Computed values

Within LAK with a full core hole on r2SCAN geometries, an O atom (neighbours Ga at 1.85 Å (which has 4 O), Ga at 1.90 Å (3 O), In at 2.16 Å (5 O); 2.93 Å from the defect) at an O vacancy (charge 0; the missing O was bonded to 1 In, 1 Ga and 1 Zn; nearest metals Ga at 1.6 Å, Zn at 1.6 Å, In at 1.9 Å, Ga at 3.5 Å and Ga at 3.6 Å) in amorphous InGaZnO4 (cooled at 3 K/ps) (1 eV broadening, energy scale calibrated to ZnO's measured peak) (remark: such values missed their lab check; a learned potential made the glass) is found to have an onset of the O K-edge absorption (where the cross-section reaches 0.25 Mb) of 531.99 eV, a centroid of the O K-edge absorption (over 528 to 548 eV) of 538.90 eV, a peak energy of the O K-edge absorption (1st of 3 peaks) of 533.6 eV, a peak energy of the O K-edge absorption (2nd of 3 peaks) of 538.9 eV and a peak energy of the O K-edge absorption (3rd of 3 peaks) of 542.9 eV.